Calculated properties

With r2SCAN, we obtain for TaAl3 (tantalum trialuminide) (I4/mmm) (D022 structure, in tension along [001], other stresses relaxed) a true tensile stress (at 15% tensile strain) of 29.0 GPa.
With LAK on r2SCAN geometries, we obtain for an H atom (of a hydroxyl; nearest O at 0.978 and 2.30 Å; its O has In at 2.13 Å (which has 4 O), In at 2.25 Å (6 O), In at 2.40 Å (6 O)) at an O vacancy holding two H (charge +2; as one H on metal and a hydroxyl; the missing O was bonded to 2 In and 2 Zn; nearest metals In at 1.9 Å, In at 2.1 Å, Zn at 2.4 Å, Zn at 3.1 Å and Ga at 3.6 Å) in underdense amorphous InGaZnO4 of density 5.53 g/cm³ (remark: such values missed their lab check, which had only other elements; a learned potential made the glass) a quadrupole coupling C_Q of ²H of 0.262 MHz and a field-gradient asymmetry η of 0.04.
With r2SCAN+rVV10, we obtain for Ga0.75Sc0.25N in the flat-layer P6_3/mmc-type hexagonal structure (planarity imposed), 12.5% of cation sites occupied by Y (stress-free, one quasi-random Ga30Sc12Y6N48 cell) (remark: not checked against measurements) a lattice constant a of 3.499 Å and a lattice constant c of 4.631 Å.
With r2SCAN with HSE06 band edges, we obtain for a Nb substitutional on Ga in alpha-gallium oxide (in the growth that favours it most, with chemical potentials relative to the elements of -1.88 eV for Nb and -0.17 eV for Ga) (remark: not checked against measurements) a formation energy with Fermi level at valence band top (charge +2) of -6.00 eV and a formation energy with Fermi level in mid gap of -1.37 eV.
With PBE0-D3(BJ)//ωB97X-D3(BJ), we obtain for the gas-phase ion-pair formation e⁻ + Si(nPr)(OMe)2 → Si(nPr)(OMe)⁺ + OCH3⁻ + e⁻ (remark: not checked against measurements) a thermochemical threshold energy at 0 K of 9.39 eV.
Calculations on interfacial P in the Ir(111)/Ti-TiN(111) coincidence interface (Ti-terminated TiN) (one solute atom per 1.02 nm², matched at 16:13 surface cells, rotated by 13.9°, TiN strained by 0.8% and 0.8%) with PBEsol (remark: the same calculation in r2SCAN missed its lab check; an idealized interface, with no sites tried inside the TiN; the conductor would break within itself first) yield a Rice-Wang change in the work of separation per solute atom (negative if embrittling) (solute on the TiN fracture surface) of -2.12 eV.
With harmonic transition-state theory on RPBE//rev-vdW-DF2, we obtain for the reaction Ru(dmbd)(CO)3* → Ru(CO)3* + dmbd* on Ru/Si-terminated CsCl-type RuSi(110) (dmbd: 2,3-dimethylbutadiene) (remark: the path may rise further; only an estimate, as no saddle converged; the reactant is unbound in this method, so this means little) a log10 of the forward rate constant in s⁻¹ (200 °C) of 3.2, a log10 of the forward rate constant in s⁻¹ (300 °C) of 4.7 and a log10 of the forward rate constant in s⁻¹ (400 °C) of 5.7.
With r2SCAN+rVV10, we obtain for a coherently strained Cu film on clean Ta-terminated θ-TaN(0001) (1 monolayer) (remark: the slab's magnetism may be an artefact) a work function of 4.30 eV, a shortest distance from the first layer to substrate Ta of 2.65 Å, a Bader charge per atom of the first layer of -0.35 e, a magnitude of the top layer's Hirshfeld spin moment per atom of 0.03 μB and a top layer's d-band centre relative to the Fermi level of -2.81 eV.
Calculations on the reaction Ru(chd)(CO)3 → Ru(chd)(CO)2* + CO (Ru(chd)(CO)3 = tricarbonyl(1,3-cyclohexadiene)ruthenium) at a full inhibitor layer of acetic acid (bound by AcOH + OH* → C2H3O2* + H2O; 0.7 per nm²) on methylated amorphous SiO2 with 2.8 Si-CH3/nm² and 1.4 OH/nm² (model of SiOCH) (1.45 nm² cell, gas at 10 Pa) with transition-state theory on optB88-vdW//r2SCAN+rVV10 (remark: not checked against measurements; an unconfirmed saddle; one patch of a glass that a learned potential made; the slab may have a lower form; with estimated vibrations) yield a log10 of the net rate per site in s⁻¹, ignoring competing reactions (150 °C) of -9.5, a log10 of the net rate per site in s⁻¹, ignoring competing reactions (250 °C) of -7.8 and a log10 of the net rate per site in s⁻¹, ignoring competing reactions (350 °C) of -6.6.
Calculations on Ni3N (P6322) with RPBE//rev-vdW-DF2 (remark: not checked against measurements) yield a formation energy of 0.13 eV per atom.
Calculations on the gas-phase reaction WF5(NMe2) → WF5 + NMe2 with r2SCAN-D4//PBE0-D3(BJ) (remark: not checked against measurements) yield a bond dissociation enthalpy at 298 K of 315.4 kJ/mol.
With ωB97M-V//ωB97X-D3(BJ), we obtain for the gas-phase dissociation ZnH(SiMe3)⁺ → Zn(SiMe3) + H⁺ (remark: not checked against measurements) a dissociation energy at 0 K of 8.69 eV.
Calculations on antipolar Pbca HfO2 co-doped with 6.25% Gd and 3.12% Ce on the cation sublattice and charge-compensated by 1.56% vacancies on the O sublattice (stress-free, one quasi-random Hf29Gd2CeO63 cell) with r2SCAN+rVV10 yield a mean Bader charge of Gd of 2.21 e, a mean Bader charge of Hf of 2.73 e, a mean Bader charge of Ce of 2.40 e and a mean Bader charge of O of -1.36 e.
With a collision-limit estimate on PBE0-D3(BJ) with Lindemann falloff, we obtain for the gas-phase reaction Cu(P(CH3)3)(acac) → Cu(P(CH3)3) + acac (acac: acetylacetonate) (remark: not checked against measurements) a log10 of an upper bound on the rate constant in s⁻¹ (300 °C, in 100 Pa of N2) of -17.4.
With B2GP-PLYP-D3(BJ)//ωB97X-D3(BJ), we obtain for gaseous RuCpH⁻ (doublet, anion of: (cyclopentadienyl)hydridoruthenium) (remark: a ground state's spin is unsure; spin-contaminated) an electronic energy of the quartet relative to the doublet of 0.14 eV.
With harmonic transition-state theory on rev-vdW-DF2, we obtain for the reaction cyclo[CH2CH2CH2CH2CH2CH2CHCH]* → cyclo[CH2CH2CH2CHCH2CH2CHCH]* + H* on Ir(211) (remark: this method missed its lab check on barriers) a log10 of the forward rate constant in s⁻¹ (200 °C) of 7.8, a log10 of the forward rate constant in s⁻¹ (300 °C) of 8.7, a log10 of the forward rate constant in s⁻¹ (400 °C) of 9.3, a log10 of the backward rate constant in s⁻¹ (300 °C, per site at unit coverages) of 4.7 and a log10 of the reaction probability per collision from the gas (300 °C) of 0.0.